CuInScY (F4̄3m, #216) was studied in r2SCAN, where its density of states within about 0.2 eV of the Fermi level equals 0.671 states/eV per atom, its mean Fermi velocity equals 3.058 10⁵ m/s, its Drude plasma energy (mean over directions) equals 3.042 eV and its resistivity times mean free path, ρλ (mean over directions) equals 19.60 10⁻¹⁶ Ω m².
Within r2SCAN, B₂NiY (Amm2, #38) (at p = 6 GPa) is found to have a density of states within about 0.2 eV of the Fermi level of 0.582 states/eV per atom and a mean Fermi velocity of 2.822 10⁵ m/s.
Fe₂Ga₃Ti₃ (P6̄2m, #189) was studied in PBEsol, where its density of states within about 0.2 eV of the Fermi level equals 0.740 states/eV per atom, its shear modulus (Hill average) equals 81.80 GPa, its Young's modulus (Hill average) equals 208.2 GPa, its elastic constant C11 equals 261.8 GPa, its elastic constant C12 equals 108.1 GPa and its elastic constant C13 equals 96.03 GPa.
Within HSE06, C16 NiZr₂ (uniaxially strained by +0.75% along [110]) is found to have a density of states within about 0.2 eV of the Fermi level of 0.639 states/eV per atom, an energy relative to the unstrained cell of 0.096 meV/atom and a uniaxial stress, positive in tension of 0.170 GPa.
Ti2Ni (I4/mmm) (on the lattice of Ti2Pd) was studied in PBEsol, where its density of states within about 0.2 eV of the Fermi level equals 0.851 states/eV per atom and its mean Fermi velocity equals 3.122 10⁵ m/s.
Ag₃CaGa₂ (Cmmm, #65) was studied in vdW-DF2, where its density of states within about 0.2 eV of the Fermi level equals 0.403 states/eV per atom.
Within PBEsol, CInScTi₂ (P4/mmm, #123) is found to have a density of states within about 0.2 eV of the Fermi level of 0.656 states/eV per atom, a shear modulus (Hill average) of 101.1 GPa, a Young's modulus (Hill average) of 243.9 GPa, an elastic constant C11 of 303.7 GPa, an elastic constant C12 of 76.10 GPa and an elastic constant C13 of 50.57 GPa.
Within SOGGA, Ni3Zn2Al (Cmmm) is found to have a density of states within about 0.2 eV of the Fermi level of 0.439 states/eV per atom.
Ta₃W₂Zr (P4/mmm, #123) (+3% uniaxial deformation along [001], cell otherwise fixed) was studied in PBEsol, where its density of states within about 0.2 eV of the Fermi level equals 0.977 states/eV per atom, its energy relative to the unstrained cell equals 13.29 meV/atom and its uniaxial stress, positive in tension equals 7.792 GPa.
LaPdRuY (F4̄3m, #216) was studied in PBEsol, where its density of states within about 0.2 eV of the Fermi level equals 0.594 states/eV per atom, its mean Fermi velocity equals 3.570 10⁵ m/s, its shear modulus (Hill average) equals 23.09 GPa, its Young's modulus (Hill average) equals 64.38 GPa, its elastic constant C11 equals 135.5 GPa and its elastic constant C12 equals 84.34 GPa.
BiIn2SbTe6 (Cm) (+2.25% shear strain between [100] and [010]) was studied in LDA (remark: doubtful: the k-mesh, or the interpolation on it, may be too coarse), where its density of states within about 0.2 eV of the Fermi level equals 0.128 states/eV per atom.
Al₂Au₂CuHf₂Zn (P4̄m2, #115) was studied in LDA, where its density of states within about 0.2 eV of the Fermi level equals 0.351 states/eV per atom.